Computed values

MoSTe (P-3m1, no. 164), Se-for-Te substitution, 1 of 8 replaced | PBE+D3(BJ) | lattice constant a: 3.304 Å | lattice constant c: 12.91 Å | mean distance from the doped site to its 3 nearest neighbours: 2.534 Å | change in volume per atom: -1.101 %
hcp Mg, neutral Mg self-interstitial, 36-atom supercell, elemental reference states | r²SCAN (remark: doubtful: it includes the strain energy of another functional's geometry) | formation energy: 2.6 eV
MoSiC2 (P3m1, no. 156), B-for-Si substitution (site 2 of 2), 1 of 8 replaced | PET-OMAD-S (machine-learned potential) | substitution energy: 1.9 eV
GaInSb2 (Cm, no. 8), neutral Sb-on-In antisite, supercell of 36 atoms | PBEsol | mean outward shift of the defect site's first shell of neighbours: 0.021 Å | largest shift of a host atom: 0.078 Å
PtSn2VS8 (P2, no. 3), two-dimensional structure, 1-layer slab | PBE+D3(BJ) (remark: doubtful: the cell's symmetry or starting geometry may have kept it from a lower structure) | cleavage energy: 0.4 J/m²
Ni2SiO4 (Fd-3m, no. 227), neutral Si-on-Ni antisite, supercell of 28 atoms | PBE | mean outward shift of the defect site's first shell of neighbours: -0.228 Å | largest shift of a host atom: 0.323 Å
NiMgH2 (P4/mmm, no. 123), (001) biaxial strain ε∥ = +1%, ordered-cell indexing | PBE | density of states within about 0.4 eV of the Fermi level: 0.166 states/eV per atom
CoFe4 (C2/m, no. 12) | PBEsol (remark: doubtful) | density of states within about 0.2 eV of the Fermi level: 0.789 states/eV per atom
NbTaO5 (P2/m, no. 10), neutral O vacancy (site 6 of 6), 28-atom supercell, elemental reference states | SevenNet-0 (machine-learned potential) | formation energy: 4.5 eV
SrBa (Cmmm, no. 65), (010) surface plane, 16.8 Å thin film | PBE | work function: 2.6 eV
monoclinic InSe, two-dimensional structure, 2L | HSE06@PBE | ionization energy: 5.8 eV
Ag2O, (111)-oriented film, roughly 11 Å in thickness, outermost O sites occupied by S | PBEsol | mean distance to the nearest neighbour: 2.082 Å | height between the outermost atoms: 10.72 Å | distance from a replaced site to the nearest atom of the rest of the film: 2.298 Å